First-principles data

Ga(C6H15N)Cl3 (solid, SMILES for C6H15N: CCN(CC)CC), molecular crystal, space group Pna21, 4 formula units per primitive cell, hypothetical packing copied from the Al analogue, an ordered model of a disordered crystal by rev-vdW-DF2 -> d_avg(Ga–Cl) 2.191 Å, d_avg(Ga–N) 2.050 Å, shortest intermolecular chlorine–hydrogen contact distance 2.73 Å, shortest intermolecular carbon–hydrogen contact distance 2.83 Å, closest intermolecular H···H contact 2.31 Å, shortest intermolecular gallium–carbon contact distance 4.14 Å